Computed values

[r²SCAN + transition-state theory] interstitial H in amorphous Ga-Zn oxide (Ga:Zn = 1:1), mean over samples (remark: a learned potential made the glass; the activation energy is too high, to judge by measurements): log10 diffusion coefficient (cm²/s) of the defect with charge +1 at T = 100 °C = -16.2
[ωB97M-V//r²SCAN+rVV10] amorphous HfO2 surface bearing 6.7 OH groups per nm², reaction O-H* + Ta(NMe2)5 → O-Ta(NMe2)4* + HNMe2 (first ligand exchange), 1.19 nm² cell (remark: r2SCAN+rVV10 missed its lab check on barriers; a barrierless path may exist; one patch of a glass that a learned potential made; the path ends above the lowest product, and the step's own rise may be far lower): overall reaction barrier, maximum energy rise from any state to a subsequent state, including product desorption = 0.40 eV
[RPBE//r²SCAN+rVV10] hydrogen-passivated germanium (111) surface outside the reaction site, reaction Cl* + H* → HCl(g) (recombinative desorption) at two neighbouring top atoms (Ge-Cl and Sn-H), 1.25 nm² cell (remark: r2SCAN+rVV10 missed its lab check on barriers; no saddle was found): forward activation energy = 1.21 eV
[B3LYP-D4/C-PCM] first intermediate in the aqueous cleavage of the Si-H bond of Si-H at a corner of a ten-atom cage cut from silicon and capped with H, as on a (111) face (a cluster model of silicon) by NH2O⁻, 3 further explicit waters, etchant at 1 mol/L, associative path; at this point: adduct: length of the Si–H bond to the leaving group = 1.504 angstrom, d(Si–O) of the new bond = 1.900 angstrom, entering group–reaction centre–leaving group bond angle = 89 degrees
[r²SCAN] amorphous oxide of In and Ga in the atomic ratio 2:1, O atom (bonded to 2 In and 1 Ga; 2.63 Å from the defect) at an O vacancy holding one H (charge +1; as H on metal; the missing O was bonded to 4 In; nearest metals In at 2.0 Å, In at 2.3 Å, In at 2.4 Å, In at 2.5 Å and In at 3.3 Å) (remark: such values missed their lab check; a learned potential made the glass; includes a lasting rearrangement of the glass): ¹⁷O quadrupolar coupling constant C_Q = 4.48 MHz, EFG asymmetry parameter η = 0.42
[HSE06 ΔSCF on r²SCAN+rVV10 geometries] fluorinated wurtzite ZnO(10-10), with 11.9 F per nm², C atom (bonded to 3 H and Si; one of 3 alike) of intact adsorbed SiMe3Cl, coverage 0.75 per nm² (remark: its lab check passed, but had no case like this; the surface is metastable, as it has a lower form; at best metastable, as a reacted form is lower; a bond of the surface opens): BE(C 1s) relative to E_vac of the surface prior to adsorption (single-line experimental calibration) = 290.84 eV
[transition-state theory on rev-vdW-DF2//r²SCAN+rVV10] clean β2(2×4) reconstruction of InAs(001), reaction CCl4(g) → CCl3* + Cl* (dissociative adsorption; CCl3 goes to the As atom and Cl to the In atom) at a threefold atom at the trench's edge and the dimer atom that it bears (bare In and bare As), 2.96 nm² cell (remark: r2SCAN+rVV10 missed its lab check on barriers; its electronic state is in doubt): log10 r (r in s⁻¹ per free site), from the gas phase at 1 Torr and 400 °C = 1.8, log10 r (r in s⁻¹ per free site), from the gas phase at 1 Torr and 550 °C = 2.0, log10 r (r in s⁻¹ per free site), from the gas phase at 1 Torr and 700 °C = 2.2, log₁₀ of the first-order rate constant for reaction from the adsorbed state, in s⁻¹, at 400 °C = 9.3, log₁₀ of the first-order rate constant for reaction from the adsorbed state, in s⁻¹, at 550 °C = 10.0, log₁₀ of the first-order rate constant for reaction from the adsorbed state, in s⁻¹, at 700 °C = 10.4
[r²SCAN] HfO4Zr (Pc), Ti–La defect pair (Ti_Hf–La_Hf), an ordered alloy, in its lowest form at each charge (remark: the pair may not be bound; the supercell may bias an open shell's anisotropy; not checked against measurements): dΔE_f/dε for (001) in-plane biaxial strain (positive in tension), q = -2, εF = 0 at the VBM = -226 meV/%, dE^f/dε under [100] uniaxial tension, charge state -2, EF = EV = -30 meV/%